With r2SCAN+D3, we obtain for glassy Te0.415As0.24Sb0.23Si0.115 (remark: a learned potential made the glass) a ΔE_form of 0.0436 eV/atom.
Calculations on glassy Al0.55Ba0.25Zr0.2Ox with DFT-r2SCAN (remark: a learned potential made the glass) yield a static k value of 11.8.
Calculations on glassy Ge0.48Te0.23Se0.16Sn0.13 with DFT-r2SCAN (remark: a learned potential made the glass) yield a static k value of 31.0.
Calculations on glassy aluminum hafnium zirconium yttrium oxynitride (Al0.63Hf0.15Zr0.15Y0.07O0.825N0.55) with r2SCAN+rVV10 (remark: a learned potential made the glass) yield a density (d) of 4.926 g/cm^3, an elastic modulus (E) of 153 GPa, an average cation coordination number of 4.84, a mean bond distance of 1.996 Å and a per-atom formation energy of -2.58 eV/atom.
Calculations on amorphous Al71Si18Na11 oxide with DFT-r2SCAN (remark: a learned potential made the glass) yield a static k value of 6.89.
Calculations on amorphous Sb60Te40 with r2SCAN+rVV10 (remark: a learned potential made the glass) yield a density (d) of 6.004 g/cm^3, an elastic modulus (E) of 24.0 GPa, a mean coordination number ⟨r⟩ of 2.79, a mean bond distance of 2.904 Å and a per-atom formation energy of 0.0497 eV/atom.
Calculations on glassy Ti0.52Ta0.48Ox with r2SCAN with HSE06's shift (remark: a learned potential made the glass) yield a calculated Eg (Tauc) of 4.20 eV and a refractive index n at λ = 633 nm of 2.253.
Calculations on glassy silicon oxynitride (SiO1.042N0.639) with DFT-r2SCAN (remark: a learned potential made the glass) yield a static k value of 5.99.
With r2SCAN+rVV10, we obtain for glassy Ta0.54Al0.33Hf0.13Ox (remark: a learned potential made the glass) a density (d) of 6.848 g/cm^3, an elastic modulus (E) of 119 GPa, an average cation coordination number of 5.49, a mean bond distance of 1.942 Å and a per-atom formation energy of -3.16 eV/atom.
Calculations on glassy In0.5Ga0.23Sn0.18Zn0.09Ox with DFT-r2SCAN (remark: a learned potential made the glass) yield a static k value of 16.2.
With r2SCAN with HSE06's shift, we obtain for amorphous In54Sn30Zn16 oxide (remark: a learned potential made the glass) a refractive index n at λ = 633 nm of 2.110.
Calculations on glassy hafnium aluminum magnesium oxynitride (Hf0.82Al0.1Mg0.08O1.733N0.091) with DFT-r2SCAN (remark: a learned potential made the glass) yield a static k value of 17.8.
With r2SCAN+rVV10, we obtain for glassy Ti0.62Ba0.19Si0.12Bi0.07Ox (remark: a learned potential made the glass) a density (d) of 4.479 g/cm^3, an elastic modulus (E) of 81.8 GPa, an average cation coordination number of 5.80, a mean bond distance of 2.172 Å and a per-atom formation energy of -3.20 eV/atom.
With r2SCAN with HSE06's shift, we obtain for glassy Al0.53La0.38Zr0.09Ox (remark: a learned potential made the glass) a calculated Eg (Tauc) of 5.77 eV and a refractive index n at λ = 633 nm of 1.879.
Calculations on glassy Te0.73Ga0.22Ge0.05 with r2SCAN with HSE06's shift (remark: a learned potential made the glass; this method failed a lab check: Tauc gap, between like materials) yield a calculated Eg (Tauc) of 0.753 eV.
With r2SCAN with HSE06's shift, we obtain for glassy Hf0.54Ta0.32Ti0.14Ox (remark: a learned potential made the glass) a calculated Eg (Tauc) of 4.45 eV and a refractive index n at λ = 633 nm of 2.138.
With r2SCAN+rVV10, we obtain for glassy aluminum lanthanum oxide (La/(Al+La) = 0.23) (remark: a learned potential made the glass) a density (d) of 4.068 g/cm^3, an elastic modulus (E) of 117 GPa, an average cation coordination number of 5.02, a mean bond distance of 2.029 Å and a per-atom formation energy of -3.37 eV/atom.
Calculations on glassy hafnium silicon aluminum oxynitride (Hf0.8Si0.11Al0.09O0.782N0.782) with r2SCAN+rVV10 (remark: a learned potential made the glass) yield a density (d) of 8.940 g/cm^3, an elastic modulus (E) of 165 GPa, an average cation coordination number of 5.61, a mean bond distance of 2.086 Å and a per-atom formation energy of -2.56 eV/atom.
Calculations on glassy Te0.336As0.27Ge0.18Ga0.14Se0.074 with DFT-HSE06 (remark: a learned potential made the glass) yield a calculated Eg (without band tails) of 1.51 eV.
Calculations on glassy Si0.76La0.15Al0.09Ox with DFT-HSE06 (remark: a learned potential made the glass) yield a calculated Eg including tail states of 5.58 eV.
With r2SCAN with HSE06's shift, we obtain for glassy Sn0.8In0.12Si0.08Ox (remark: a learned potential made the glass) a calculated Eg (Tauc) of 2.39 eV and a refractive index n at λ = 633 nm of 2.036.
Calculations on amorphous Si75Sr25 oxynitride with 19% N with r2SCAN with HSE06's shift (remark: a learned potential made the glass) yield a calculated Eg (Tauc) of 5.56 eV and a refractive index n at λ = 633 nm of 1.643.
With DFT-r2SCAN, we obtain for glassy Al0.78Ca0.12Ge0.1Ox (remark: a learned potential made the glass) a static k value of 10.2.
Calculations on glassy Sn0.45Zn0.26In0.18Hf0.11Ox with DFT-r2SCAN (remark: a learned potential made the glass) yield a static k value of 17.8.